Calculated properties

Crystal	Symmetry	Case	Theory	Result
Al2MnO4 spinel	-	-	rigid-ion Morse (force field)	volume 9.8 A^3/atom
Al2PSb	P-4m2	[110], [001] shear strain component = +1.2%	PBEsol	average nearest-neighbour interatomic distance 2.469 Å; minimum distance from P to its nearest neighbors 2.421 Å; d_max from P to its first coordination shell 2.428 Å